DFT results

H segregant at the O-terminated Rh(111)/SiO<sub>2</sub>(0001) coincidence interface (SiO<sub>2</sub> as α-quartz), one solute atom per 0.81 nm², with SiO<sub>2</sub> strained -1.5% and -1.5% to fit a 13:4 surface-cell match at 13.9° rotation; RPBE (remark: not checked against measurements; an idealized interface, with no sites tried inside the SiO2); segregation energy at the most stable site, relative to an interstitial site in bulk Rh (negative = favorable segregation) -1.94 eV